| Formula | Space group | Functional | DOS near E<sub>F</sub> (about ±0.4 eV) [states/eV per atom] |
|---|---|---|---|
| PdSn4 | Ccce | SCAN | 0.362 |